Ge_Zr-Ga_Zr in monoclinic ZrO2 in P21/c (charge 0, spin 1/2, about C1 symmetry, nucleus: Zr with 7 O at 2.07 to 2.24 Å, 3.89 Å from the atom with the most spin) was studied in PBEsol on HSE06 geometries (remark: a lower, rearranged state exists; the isotropic part lacks core polarization), where its anisotropic component (A∥ − A_iso)/2 of the ⁹¹Zr hyperfine tensor equals -1.23 MHz.